[DFT-r2SCAN] indium gallium oxide (amorphous, 3 In per 1 Ga), O atom (bonded to 2 In and 1 Ga; 3.23 Å from the defect) at an O vacancy holding one H (charge -1; as H on metal; the missing O was bonded to 2 In and 2 Ga; nearest metals Ga at 1.8 Å, In at 2.3 Å, In at 2.6 Å, Ga at 3.4 Å and Ga at 3.5 Å) (remark: such values missed their lab check; a learned potential made the glass; the structure isn't a minimum in HSE06; it may ionize in a larger cell; metals trap two of the electrons, and in HSE06 such forms are almost never as stable as charge +1; includes a lasting rearrangement of the glass): quadrupole coupling C_Q of ¹⁷O = 6.39 MHz, field-gradient asymmetry η = 0.50
[DFT-r2SCAN] gallium zinc oxide (amorphous, 2 Ga per 1 Zn), O atom (bonded to 3 Ga and 1 Zn; 2.77 Å from the defect) at an O vacancy (charge +2; the missing O was bonded to 3 Ga and 1 Zn; nearest metals Ga at 2.4 Å, Ga at 2.4 Å, Ga at 2.5 Å, Zn at 2.7 Å and Zn at 3.0 Å) (remark: such values missed their lab check; a learned potential made the glass; includes a lasting rearrangement of the glass): quadrupole coupling C_Q of ¹⁷O = 3.77 MHz, field-gradient asymmetry η = 0.48
[LAK on r2SCAN geometries] a-In2O3, O atom (bonded to 4 In; 3.69 Å from the defect) at interstitial H (charge +1; as a hydroxyl; nearest metals In at 2.6 Å, In at 2.6 Å, In at 2.6 Å, In at 2.7 Å and In at 2.8 Å) (remark: such values missed their lab check; a learned potential made the glass): quadrupole coupling C_Q of ¹⁷O = -0.78 MHz
[DFT-r2SCAN] amorphous In-Ga-Zn-O (In:Ga:Zn = 2:3:1), O atom (bonded to 1 In and 2 Ga; 2.53 Å from the defect) at an O vacancy (charge +2; the missing O was bonded to 2 In and 1 Ga; nearest metals In at 1.7 Å, Ga at 2.1 Å, In at 2.5 Å, Ga at 2.8 Å and Zn at 3.0 Å) (remark: such values missed their lab check; a learned potential made the glass; includes a lasting rearrangement of the glass): quadrupole coupling C_Q of ¹⁷O = 6.73 MHz, field-gradient asymmetry η = 0.26
[HSE06 on r2SCAN geometries] gallium zinc oxide (amorphous, 5 Ga per 1 Zn), O atom (bonded to 2 Ga and 1 Zn; 2.58 Å from the defect) at an O vacancy (charge 0; the missing O was bonded to 3 Ga; nearest metals Ga at 1.4 Å, Ga at 1.6 Å, Ga at 2.0 Å, Ga at 2.8 Å and Zn at 3.1 Å) (remark: such values missed their lab check; a learned potential made the glass): quadrupole coupling C_Q of ¹⁷O = 4.75 MHz
[HSE06 on r2SCAN geometries] amorphous InGaZnO4 of low density (5.24 g/cm³), O atom (bonded to 2 In and 1 Zn; 2.86 Å from the defect) at interstitial H (charge +1; as a hydroxyl; nearest metals Zn at 2.5 Å, In at 2.7 Å, Zn at 3.0 Å, Zn at 3.1 Å and Ga at 3.4 Å) (remark: such values missed their lab check; a learned potential made the glass; includes a lasting rearrangement of the glass): quadrupole coupling C_Q of ¹⁷O = 4.15 MHz
[HSE06 on r2SCAN geometries] indium zinc oxide (amorphous, 1 In per 5 Zn), O atom (bonded to 4 Zn at 1.92 to 2.01 Å), melt-quench model no. 5, without defects (remark: such values missed their lab check; a learned potential made the glass): quadrupole coupling C_Q of ¹⁷O = 2.00 MHz
[LAK on r2SCAN geometries] indium zinc oxide (amorphous, 1 In per 1 Zn), O atom (bonded to 2 In and 2 Zn; 3.52 Å from the defect) at interstitial H (charge +1; as a hydroxyl; nearest metals Zn at 2.3 Å, Zn at 2.3 Å, Zn at 2.6 Å, In at 2.6 Å and In at 2.8 Å) (remark: such values missed their lab check; a learned potential made the glass; the sign means little, as η is near 1): quadrupole coupling C_Q of ¹⁷O = 1.67 MHz
[DFT-r2SCAN] gallium zinc oxide (amorphous, 1 Ga per 5 Zn), O atom (bonded to 4 Zn; 2.20 Å from the defect) at interstitial H (charge +1; as a hydroxyl; nearest metals Zn at 2.3 Å, Zn at 2.5 Å, Zn at 2.5 Å, Zn at 2.6 Å and Zn at 2.7 Å) (remark: such values missed their lab check; a learned potential made the glass): quadrupole coupling C_Q of ¹⁷O = -1.65 MHz, field-gradient asymmetry η = 0.76
[LAK on r2SCAN geometries] amorphous In-Ga-Zn-O (In:Ga:Zn = 1:1:2), O atom (bonded to 1 In, 1 Ga and 2 Zn; 3.06 Å from the defect) at interstitial H (charge -1; as a hydroxyl; nearest metals Ga at 2.3 Å, Zn at 2.4 Å, In at 3.0 Å, Ga at 3.1 Å and In at 3.1 Å) (remark: such values missed their lab check; a learned potential made the glass; it may ionize in a larger cell; metals trap two of the electrons, and in HSE06 such forms are almost never as stable as charge +1): quadrupole coupling C_Q of ¹⁷O = -2.83 MHz
[LAK on r2SCAN geometries] amorphous In-Ga-Zn-O (In:Ga:Zn = 5:1:3), O atom (of a hydroxyl; neighbours Zn at 2.05 Å (which has 5 O), In at 2.15 Å (5 O), In at 2.21 Å (5 O); H at 0.995 Å; 0.99 Å from the defect) at interstitial H (charge -1; as a hydroxyl; nearest metals In at 2.5 Å, In at 2.5 Å, Zn at 2.5 Å, In at 2.6 Å and In at 2.7 Å) (remark: such values missed their lab check; a learned potential made the glass; it may ionize in a larger cell; metals trap two of the electrons, and in HSE06 such forms are almost never as stable as charge +1; includes a lasting rearrangement of the glass): quadrupole coupling C_Q of ¹⁷O = -5.44 MHz, field-gradient asymmetry η = 0.40
[DFT-r2SCAN] indium gallium oxide (amorphous, 2 In per 1 Ga), O atom (bonded to 2 In and 1 Ga; 2.37 Å from the defect) at an O vacancy (charge +2; the missing O was bonded to 4 In; nearest metals In at 1.8 Å, In at 2.3 Å, In at 2.5 Å, In at 2.8 Å and Ga at 3.5 Å) (remark: such values missed their lab check; a learned potential made the glass; includes a lasting rearrangement of the glass): quadrupole coupling C_Q of ¹⁷O = -5.22 MHz, field-gradient asymmetry η = 0.81
[LAK on r2SCAN geometries] amorphous In-Ga oxide (In:Ga = 1:5), O atom (bonded to 1 In and 2 Ga; 2.95 Å from the defect) at interstitial H (charge -1; as H on metal; nearest metals In at 1.7 Å, Ga at 2.3 Å, Ga at 2.7 Å, Ga at 2.9 Å and Ga at 3.0 Å) (remark: such values missed their lab check; a learned potential made the glass; usually not the lowest form at this charge; includes a lasting rearrangement of the glass; the sign means little, as η is near 1): quadrupole coupling C_Q of ¹⁷O = 5.55 MHz
[HSE06 on r2SCAN geometries] amorphous In-Ga-Zn oxide (In:Ga:Zn = 1:4:1), O atom (bonded to 2 In and 2 Ga; to 1 In, 2 Ga and 1 Zn without the defect; 3.00 Å from the defect) at an O vacancy (charge 0; the missing O was bonded to 1 In and 2 Ga; nearest metals In at 1.2 Å, Ga at 1.6 Å, Ga at 3.2 Å, Ga at 3.3 Å and Ga at 3.4 Å) (remark: such values missed their lab check; a learned potential made the glass; includes a lasting rearrangement of the glass): quadrupole coupling C_Q of ¹⁷O = -4.73 MHz
[DFT-r2SCAN] amorphous In-Ga-Zn-O (In:Ga:Zn = 3:1:1), O atom (bonded to 2 In and 2 Zn at 2.02 to 2.10 Å), melt-quench model no. 5, without defects (remark: such values missed their lab check; a learned potential made the glass): quadrupole coupling C_Q of ¹⁷O = 2.21 MHz, field-gradient asymmetry η = 0.85
[LAK on r2SCAN geometries] amorphous In-Ga-Zn-O (In:Ga:Zn = 5:1:6), O atom (bonded to 2 In and 2 Zn; 3.05 Å from the defect) at interstitial H (charge -1; as a hydroxyl; nearest metals In at 2.6 Å, In at 2.6 Å, In at 2.6 Å, Ga at 2.7 Å and Zn at 2.9 Å) (remark: such values missed their lab check; a learned potential made the glass; it may ionize in a larger cell; metals trap two of the electrons, and in HSE06 such forms are almost never as stable as charge +1; includes a lasting rearrangement of the glass): quadrupole coupling C_Q of ¹⁷O = 2.62 MHz